CdZnGe2P4 (I-4), temperature: 600, bands: hse06, doping: 20
functional: Boltzmann transport at a constant relaxation time (r2SCAN's bands fitted to HSE06's, with spin-orbit coupling)
n-type Seebeck coefficient S (CRTA, n = 10²⁰ cm⁻³, T = 600 K): -176 μV/K
transport effective mass of electrons for n = 10²⁰ cm⁻³ at 600 K: 0.33 m_e
n-type Fermi surface complexity factor N_v*K* at 10²⁰ cm⁻³ and 600 K: 4.1
(S²σ)_max for electron doping (CRTA, τ = 10 fs, T = 600 K): 54.1 μW/(cm K²)
(S²σ)_max for electron doping along the highest-PF axis (CRTA, τ = 10 fs, T = 600 K): 62.5 μW/(cm K²)
n-type power factor anisotropy at 600 K (best-axis peak over worst-axis value at the same doping): 1.5

ZnGeAsP (I2_12_12_1, #24), temperature: 600, bands: hse06, doping: 20
functional: Boltzmann transport at a constant relaxation time (r2SCAN's bands fitted to HSE06's, with spin-orbit coupling)
n-type Seebeck coefficient S (CRTA, n = 10²⁰ cm⁻³, T = 600 K): -219 μV/K
transport effective mass of electrons for n = 10²⁰ cm⁻³ at 600 K: 0.29 m_e
n-type Fermi surface complexity factor N_v*K* at 10²⁰ cm⁻³ and 600 K: 8.7
(S²σ)_max for electron doping (CRTA, τ = 10 fs, T = 600 K): 64.1 μW/(cm K²)
(S²σ)_max for electron doping along the highest-PF axis (CRTA, τ = 10 fs, T = 600 K): 67.5 μW/(cm K²)
n-type power factor anisotropy at 600 K (best-axis peak over worst-axis value at the same doping): 1.1